DFT results

formula	space group	system	method	remark	result
a Si dangling bond (backed by three C) near the interface of SiO2 on the polar faces of 4H-SiC	-	0.8 Å into the 4H-SiC from interface 1, the Si face, (0001), of 4H-SiC against SiO2, total charge -1, reaction: Si-H + H in a bond of the channel → bare Si + H2	DFT-r2SCAN	one path at one site in one model; the bonds that change differ from those named; an end point may not be fully relaxed; the reactants have a lower arrangement; the same calculation in HSE06 missed its lab check	energy of the initial state relative to the neutral dangling bond alone, H2 in the gas and an electron at the conduction edge of 4H-SiC 0.85 eV
pseudomorphic Os overlayer on Ni(100)	-	3 ML	r2SCAN+rVV10	-	WF 5.59 eV; shortest distance between the first layer and substrate Ni atoms 2.59 Å; first-layer Bader charge per atom -0.04 e; magnitude of the Hirshfeld spin population N↑ − N↓ per atom in the top layer 0.00 Bohr magnetons; ε$_{d}$ − E$_{F}$ (top layer) -2.16 eV
bare Ru(0001)	-	reaction IMe → C5H7N2* + H* (by C-H scission; IMe = 1,3-dimethylimidazol-2-ylidene), 1.01 nm² cell, gas at 10 Pa	transition-state theory on rev-vdW-DF2//r2SCAN+rVV10	this method missed its lab check on sticking probabilities; assumes that the H is carried off	log10 of the site-normalised net rate (s⁻¹) at 150 °C, parallel reactions not considered 4.4; log10 of the site-normalised net rate (s⁻¹) at 250 °C, parallel reactions not considered 4.4; log10 of the site-normalised net rate (s⁻¹) at 350 °C, parallel reactions not considered 4.3; log10 of the site-normalised net rate (s⁻¹) at 450 °C, parallel reactions not considered 4.3
H-elimination step cyclo[C(CHCH)CHCHCHCHCH]* → cyclo[C(CHCH)CCHCHCHCH]* + H* on an Mo(321) slab	-	-	harmonic transition-state theory on rev-vdW-DF2	this method missed its lab check on barriers	log10 of the forward rate constant in s⁻¹ at 200 °C 6.3; log10 of the forward rate constant in s⁻¹ at 300 °C 7.4; log10 of the forward rate constant in s⁻¹ at 400 °C 8.2; log₁₀(k_−1/s⁻¹), reverse step, per site with θ = 1 for each reacting adsorbate, T = 300 °C 4.3
monoclinic hafnium dioxide	P2$_{1}$/c, monoclinic	C interstitial, total spin moment of 0 μB in the 0 charge state and 1 μB in the -1 charge state, with a metastable structure in the 0 charge state	DFT-HSE06	one charge is never the lowest (negative U)	mass-weighted displacement ΔQ between charge states 0 and -1 3.32 amu^½ Å; largest atom displacement on changing charge state, 0/-1 0.42 Å
gaseous W(CO)3(N2)⁺	-	doublet, cation of: tricarbonyl(dinitrogen)tungsten	B2GP-PLYP-D3(BJ)//ωB97X-D3(BJ)	-	electronic energy of the S = 3/2 state relative to the S = 1/2 state 0.47 eV
Ge(100)-(2×1), with one H on each dimer atom	-	ordered monolayer of the alkyne C12H5F17 (Ge-H* + R-C≡CH → Ge-CH=CHR*, R = 1H,1H,2H,2H-perfluorodecyl), 3.13 molecules per nm², 2 per cell	BEEF-vdW on rev-vdW-DF2 geometries	this kind of calculation missed its lab check; such changes were mostly too negative	work function change upon coating (vacuum level shift, no band bending) 0.86 eV
4H-SiC	P63mc	Mg on Si's site next to interstitial H, 4H polytype, charge +1, spin 1, on the quasi-cubic site of Si, about Cs symmetry, nucleus: C with 3 Si at 1.85 to 1.87 Å and 1 Mg at 2.13 Å, with the most spin, mean of 2 alike	DFT-HSE06	-	carbon-13 contact hyperfine coupling 18.5 MHz; ¹³C anisotropic hyperfine parameter b (A∥ = a + 2b) 20.6 MHz; local spin population from Voronoi analysis 0.436 electrons; s-orbital spin population in the atom's PAW sphere 0.013 electrons; l = 1 component of the spin population in the atom's PAW sphere 0.236 electrons
amorphous indium gallium zinc oxide with an atomic ratio of In:Ga:Zn = 1:3:6	-	metal with a share of the trapped electrons at interstitial H (charge -1; with two electrons trapped on metals)	r2SCAN ΔSCF	not checked against measurements; a learned potential made the glass; some sites include a lasting rearrangement of the glass; most sites are probably less stable than at charge +1	1σ width of the Ga 2p core-level shift (CLS) distribution for the 5 sites where that species is Ga 0.08 eV
gas-phase dissociation Rh(NH2)(OAc)2⁻ (rearranged) → Rh(OAc)2⁻ + NH2	-	-	ωB97M-V//ωB97X-D3(BJ)	not checked against measurements	ΔE of dissociation at 0 K 2.29 eV
monoclinic gallia	-	Ni incorporated on the Ga sublattice, charge 0, spin 1/2, on the Ga site with 6 O at a mean 2.00 Å, about C1 symmetry, nucleus: O with 3 Ga at 1.88 to 2.13 Å and 1 Ni at 1.89 Å, 1.89 Å from the atom with the most spin	DD-PBE0 on HSE06 geometries	the sign means little, as η is near 1	¹⁷O quadrupole coupling constant -3.47 MHz
aluminum (Al)	Fm-3m, cubic	N atoms randomly occupying interstitial sites, c = 2.9/100 per lattice site	DFT-PBEsol	-	density 2.76 g cm⁻³; volume change relative to the perfect crystal with the same number of lattice sites (uncertainty at least 0.5 percentage points) 1.7 %
the reaction RhCl(PF3)2* → RhCl(PF3)* + PF3* on Al/Rh-terminated RhAl(110)	-	-	optB88-vdW//rev-vdW-DF2	this method puts whole depositions too far uphill	ΔE$_{rxn}$ (species adsorbed separately) -0.92 eV
cubic scandium(III) oxide	Ia-3, cubic	B interstitial, at the energy minimum of the migration path	DFT-PBEsol	a rival form or path lies close; not checked against measurements	relaxation volume (charge state +3, electron reservoir at the VBM) 11.7 Å^3; trace of the relaxation volume tensor for q = +3, E$_{F}$ at the CBM 14.6 Å^3
diamond cubic Si	Fd-3m	interstitial Ru, charge -1, spin 1/2, about D2d symmetry, nucleus: Si with 4 Si at 2.35 to 2.36 Å, 4.51 Å from the atom with the most spin, mean of 8 alike	DFT-HSE06	the isotropic part lacks core polarization	²⁹Si A-tensor principal component of least magnitude -15.8 MHz; ²⁹Si hyperfine parameter A$_{2}$ (principal values ordered by magnitude) -16.6 MHz; ²⁹Si principal hyperfine coupling constant of largest magnitude -20.4 MHz
Al3Ir	P63/mmc	-	r2SCAN + Boltzmann transport with electron-phonon scattering	this method missed its lab check	phonon-limited electrical resistivity along a at 295 K 23.7 μΩ cm; phonon-limited electrical resistivity along c at 295 K 31.4 μΩ cm; phonon-limited electrical resistivity at 295 K from the direction-averaged conductivity 25.8 μΩ cm; λ$_{mfp}$ at 295 K, from ρλ/ρ$_{e}$-ph 11.8 nm
gas-phase reaction P(OtBu)3 + H2O → P(OH)(OtBu)2 + tBuOH	-	-	r2SCAN-D4//PBE0-D3(BJ)	not checked against measurements; the barrier from the reactants' complex may be much higher	Δ‡H (one step, 298 K, from separated reactants) 154.4 kJ mol⁻¹
slab of Si$_{0.5}$Ge$_{0.5}$(100) with OH and H bonded to the Si and Ge atoms of each dimer, respectively, on alternating sides of the row	-	etch step (*Ge)(*GeH)(*Si)Si(OH) + HF(g) → (*Ge)(*Si)SiF(OH) + *GeH2 (HF breaking the Si-Ge dimer bond), Si site, nearest neighbors before the step: O 1.66 Å, Si 2.36 Å, Ge 2.40 Å, Ge 2.46 Å, bond broken: 2.46 Å, cell area: 1.22 nm²	rev-vdW-DF2//r2SCAN+rVV10	not checked against measurements; one random arrangement of the alloy	E$_{ads}$ of the reactant (negative if bound) -0.63 eV; ΔE$_{rxn}$ from isolated reactants to product -1.34 eV
binding of Cl⁻ to [RhCl(H2O)5]²⁺ in aqueous solution to form [RhCl2(H2O)4]⁺ and H2O	-	-	r2SCAN-D4/SMD//B3LYP-D4 with 12 explicit outer waters	the same calculation in ωB97M-V/SMD missed its lab check; the method's mean absolute error on like measurements is 1.9 log units	decadic logarithm of the complexation constant at 25 °C 1.5
non-crystalline Al$_{2}$O$_{3}$ with 7.2 surface OH groups per square nanometer	-	reaction [C2H3O2]* + MoCl5 → Cl* + [C2H3O2]MoCl4* at a full inhibitor layer of acetic acid (bound by AcOH + OH* → C2H3O2* + H2O; 5.4 per nm²), 1.11 nm² periodic slab, gas held at 10 Pa	transition-state theory on HSE06-D3(BJ)//r2SCAN+rVV10	not checked against measurements; an unconfirmed saddle; one patch of a glass that a learned potential made; other bonds change too; the product can fall back, so it assumes a further step that takes 1 s; the reference layer relaxed to a lower form; the slab has a lower form; with estimated vibrations	log10 of the site-normalised net rate (s⁻¹) at 250 °C, parallel reactions not considered -14.8; log10 of the site-normalised net rate (s⁻¹) at 400 °C, parallel reactions not considered -15.0; log10 of the site-normalised net rate (s⁻¹) at 550 °C, parallel reactions not considered -15.1
gaseous SnCl3(NC4H8)	-	name: trichloro(pyrrolidino)tin	r2SCAN-D4//ωB97X-D3(BJ)	not checked against measurements	vertical ionisation energy (VIE) 8.65 eV; EA_v 0.63 eV; AEA 2.13 eV; VDE (anion) 3.29 eV
AlH(CH$_{3}$)$_{2}$ + Si$_{2}$H$_{6}$ → AlH$_{2}$(CH$_{3}$) + CH$_{3}$SiH$_{2}$SiH$_{3}$ (gas-phase ligand exchange)	-	-	CCSD(T)//ωB97X-D3(BJ)	not checked against measurements	heat of reaction ΔH at 298 K 5.5 kJ mol⁻¹
unsupported (100) nanosheet of 8 cation layers taken from cubic rock-salt MgO (Fm-3m)	-	double-sided adsorption, 2 NH$_{3}$ per side per (2×2) cell of 35 Å²	r2SCAN+rVV10	-	E$_{ads}$ per NH$_{3}$ on the clean slab (negative if exothermic) -0.609 eV
amorphous InGaZnO4 of low density (5.24 g/cm³)	-	Ga atom (bonded to 4 O at 1.82 to 1.89 Å) (the higher in coupling of 2 such), defect-free, quenched sample 4	r2SCAN with semicore states	such values missed their lab check; a learned potential made the glass	gallium-71 quadrupolar coupling C_Q 15.6 MHz
intermediate (IM) on the aqueous-phase pathway for Zr–O bond breaking by HCl in the ZrF$_{3}$-OZr(OH)$_{3}$ cluster model of ZrO$_{2}$	-	3 further explicit waters, etchant at 1 mol/L, its parts already together, a path on which the metal first binds the new group; at this point: with the bond whole and a new group other than water on the metal	B3LYP-D4/C-PCM	-	Zr–O distance to the leaving group 2.128 Å; Zr–Cl distance to the incoming group 2.502 Å; angle between the newly formed bond and the leaving-group bond 166 deg
(3 NH$_{2}$ + 1 NH$_{3}$) per 4 top Al atoms on AlN(0001)	-	reaction N-H* + Ru(EtCp)(dmpd) → N-Ru(dmpd)* + EtCpH (Ru(EtCp)(dmpd) = (2,4-dimethylpentadienyl)(ethylcyclopentadienyl)ruthenium), 1.00 nm² periodic slab, gas held at 10 Pa	transition-state theory on r2SCAN+rVV10	this method missed its lab check on sticking probabilities; crowded by its periodic images; the polar slab has an unscreened field; with estimated vibrations	log10(ν / s⁻¹) of the reaction out of the adsorbed state at 250 °C 12.7; log10 of the rate constant from the adsorbed state in s⁻¹ at 250 °C -19.7
gas-phase DEA reaction OCH$_{2}$CF$_{3}$ + e⁻ → CF$_{3}$CHO + H⁻	-	parent molecule: 2,2,2-trifluoroethoxyl radical	PBE0-D3(BJ)//ωB97X-D3(BJ)	not checked against measurements	reaction threshold energy from thermochemistry at 0 K 0.57 eV
methylated amorphous SiO$_{2}$ with 2.8 Si-CH$_{3}$/nm² and 1.4 OH/nm² (model of SiOCH)	-	reaction O-H* + Ru(chd)(CO)3 → O-Ru(CO)3(chd·H)* (Ru(chd)(CO)3 = tricarbonyl(1,3-cyclohexadiene)ruthenium) at a full inhibitor layer of acetic acid (bound by AcOH + OH* → C2H3O2* + H2O; 0.7 per nm²), 1.45 nm² periodic slab, gas held at 10 Pa	transition-state theory on HSE06-D3(BJ)//r2SCAN+rVV10	not checked against measurements; a higher saddle may lie on the way; an unconfirmed saddle; one patch of a glass that a learned potential made; the product can fall back, so it assumes a further step that takes 1 s; the slab may have a lower form; with estimated vibrations	log10 of the site-normalised net rate (s⁻¹) at 150 °C, parallel reactions not considered -40.4; log10 of the site-normalised net rate (s⁻¹) at 250 °C, parallel reactions not considered -35.7; log10 of the site-normalised net rate (s⁻¹) at 350 °C, parallel reactions not considered -32.5
near-interface N dangling bond back-bonded to two Si for Si$_{3}$N$_{4}$ on polar Al$_{0.25}$Ga$_{0.75}$N faces	-	2.4 Å into the amorphous Si3N4 from interface 2, the N face, (000-1), of Al0.25Ga0.75N against Si3N4, total charge 0, reaction: N• + H2 → N-H + H	DFT-r2SCAN	one path at one site in one model; an end point may not be fully relaxed; the end differs between HSE06 and r2SCAN; not checked against measurements	final-state energy, E$_{FS}$, with the bare neutral dangling bond and H$_{2}$ in the gas phase as the energy zero 0.43 eV
gaseous Si(NHMe)	-	name: (methylamido)silicon	ωB97M-V//ωB97X-D3(BJ)	a ground state's spin is unsure; the ion is at best metastable	silicon 3p content of the orbital containing the added electron in the relaxed negative ion 84 %; nitrogen 2p content of the orbital containing the added electron in the relaxed negative ion 9 %; portion of the geometry-optimised anion's extra-electron orbital falling outside the shells occupied in the free atoms 6 %; excess-electron orbital RMS radius (optimised anion) 2.4 Å
surface reaction MoO$_{2}$Cl$_{2}$(ads) + SiI$_{3}$(ads) → MoO$_{2}$Cl(ads) + SiClI$_{3}$(ads) on Si-terminated tetragonal MoSi$_{2}$(112)	-	-	harmonic transition-state theory on rev-vdW-DF2	this method missed its lab check on barriers; close to its periodic image, so may depend on the cell's size; only an estimate, as no saddle converged	base-10 logarithm of the per-site forward rate constant in s⁻¹ at 200 °C and unit coverages 1.4; base-10 logarithm of the per-site forward rate constant in s⁻¹ at 300 °C and unit coverages 3.3; base-10 logarithm of the per-site forward rate constant in s⁻¹ at 400 °C and unit coverages 4.7
the gas-phase ligand exchange Rh(Me-amd)(CO)2 + BH3 → RhH(CO)2 + BH2N(C(CH3)(NCH3))(CH3)	-	Me-amd: N,N'-dimethylacetamidinate	PW6B95-D3(BJ)//ωB97X-D3(BJ)	not checked against measurements	singlet TS enthalpy at 298 K with respect to the isolated reactants (step 2 of 2) -114.9 kJ mol⁻¹